Calculated properties

the reaction Ru(dmbd)(CO)2* → Ru(CO)2* + dmbd* on Ru(10-11) (dmbd: 2,3-dimethylbutadiene) was studied in harmonic transition-state theory on RPBE//rev-vdW-DF2 (remark: DFT didn't follow the whole path), where its decadic logarithm of the forward rate coefficient in s⁻¹ at 200 °C equals -1.3, its decadic logarithm of the forward rate coefficient in s⁻¹ at 300 °C equals 1.0, its decadic logarithm of the forward rate coefficient in s⁻¹ at 400 °C equals 2.7 and its base-10 logarithm of the per-site reverse rate constant in s⁻¹ at 300 °C and unit coverages equals -0.9.
Within harmonic transition-state theory on RPBE//rev-vdW-DF2, the elementary step CH3OH* → CH3O* + H* on Mo(110) precovered with 2.3 cyclopentadienyl groups per nm² (surface cell area 1.75 nm²) (remark: the barrier may be too high, as the path starts above the reactants' lowest state; the reactant is unbound in this method, so this means little) is found to have a decadic logarithm of the forward rate coefficient in s⁻¹ at 200 °C of 10.0, a decadic logarithm of the forward rate coefficient in s⁻¹ at 300 °C of 10.6 and a decadic logarithm of the forward rate coefficient in s⁻¹ at 400 °C of 11.0.